Formula	Theory	Remark	Activation energy in the easiest direction minus the bulk value [eV]	Activation energy in the easiest direction minus the bulk value, plus the segregation energy [eV]
grain boundary diffusion of Si along the Σ7 (321)[-111] symmetric tilt boundary in fcc Rh	DFT-r2SCAN	this method missed its lab check; may depend on the cell's width	-0.73	-1.58